ordered CoGe₀.₅Si₀.₅ (C2/m) by r²SCAN -> density of states within about 0.2 eV of the Fermi energy 0.456 states/eV per atom
hcp Li (P63/mmc), (0001) surface, 10.2 Å film by PBE -> density of states within about 0.2 eV of the Fermi energy 0.518 states/eV per atom
Zr2Ni (I4/mcm), (101) surface, 4.0 Å film by PBEsol -> density of states within about 0.2 eV of the Fermi energy 1.177 states/eV per atom
Ta₂W₂Mo intermetallic (Cm), (010) facet, 9.0 Å thick film by WC -> density of states within about 0.2 eV of the Fermi energy 0.774 states/eV per atom
TiGa₃ intermetallic, (100) slab, ca. 8 Å thick, outermost gallium exchanged for germanium by LDA -> density of states within about 0.2 eV of the Fermi energy 0.480 states/eV per atom
Ti, (111) slab, ca. 14 Å thick, outermost titanium exchanged for niobium by PBE -> density of states within about 0.2 eV of the Fermi energy 1.680 states/eV per atom
ordered W₀.₅Mo₀.₅ (Imma), (001) facet, 8.9 Å thick film by PBEsol -> density of states within about 0.2 eV of the Fermi energy 0.858 states/eV per atom
CoAl (P-6m2), (11-20) surface, 8.1 Å film by PBEsol -> density of states within about 0.2 eV of the Fermi energy 0.834 states/eV per atom, largest single-site spin moment (m_max) 1.047 Bohr magnetons
SiC (Ama2), (100) surface, 7.2 Å film by optB86b-vdW -> density of states within about 0.2 eV of the Fermi energy 0.195 states/eV per atom
ZrNi4As2 (P42/mnm), (001) surface, 3.7 Å film by r²SCAN -> density of states within about 0.2 eV of the Fermi energy 0.893 states/eV per atom
rock-salt HfC (Fm-3m), (001) surface, 4.6 Å film by WC (remark: doubtful) -> density of states within about 0.2 eV of the Fermi energy 0.132 states/eV per atom
CdI2-type IrTe₂, (101̄1) facet, 8.6 Å thick film by LDA+SOC -> density of states within about 0.2 eV of the Fermi energy 0.681 states/eV per atom
BaFe₂P₂ (barium iron phosphide) (I4/mmm), (100) facet, 7.6 Å thick film by LDA (remark: doubtful) -> density of states within about 0.2 eV of the Fermi energy 1.249 states/eV per atom
β-Nb2N (P-31m), (11-20) surface, 5.2 Å film by PBE -> density of states within about 0.2 eV of the Fermi energy 0.893 states/eV per atom
V2N (I41/amd) by PBE -> density of states within about 0.2 eV of the Fermi energy 0.883 states/eV per atom
NbSiC₂ (P6₃mc) by LDA -> density of states within about 0.2 eV of the Fermi energy 0.423 states/eV per atom, polycrystalline shear modulus in the Voigt-Reuss-Hill approximation 95.28 GPa, Hill-averaged Young's modulus 248.6 GPa, second-order elastic constant C11 385.9 GPa, second-order elastic constant C12 124.7 GPa, second-order elastic constant C13 134.0 GPa
LaNiC₂ (lanthanum nickel carbide) (Amm2), (010) facet, 4.6 Å thick film by r²SCAN -> density of states within about 0.2 eV of the Fermi energy 0.721 states/eV per atom
PtNi₂Cu₂Al₅ intermetallic (P3m1), (112̄0) facet, 4.0 Å thick film by LDA -> density of states within about 0.2 eV of the Fermi energy 0.616 states/eV per atom
CaF2-type CoSi₂, (111) facet, 6.2 Å thick film by PBE -> density of states within about 0.2 eV of the Fermi energy 0.569 states/eV per atom
TaHf₂S₂Se₄ (Cm), nanosheet, number of layers: 2 by r2SCAN+rVV10 -> density of states within about 0.2 eV of the Fermi energy 0.297 states/eV per atom
IrPtSi₂ (iridium platinum silicide), (100) slab, ~7 Å thick, indexed on the ordered crystal's axes by LDA -> density of states within about 0.2 eV of the Fermi energy 0.473 states/eV per atom
TaNbC (tantalum niobium carbide) (P3m1) by PBE -> density of states within about 0.2 eV of the Fermi energy 0.289 states/eV per atom, polycrystalline shear modulus in the Voigt-Reuss-Hill approximation 127.6 GPa, Hill-averaged Young's modulus 325.4 GPa, second-order elastic constant C11 443.1 GPa, second-order elastic constant C12 149.3 GPa, second-order elastic constant C13 129.5 GPa
Co2Ag2Al3 (Cm), (010) surface, 7.1 Å film by PBE -> density of states within about 0.2 eV of the Fermi energy 1.048 states/eV per atom
NbWS2Se2 (Cm) by PBEsol -> density of states within about 0.2 eV of the Fermi energy 0.489 states/eV per atom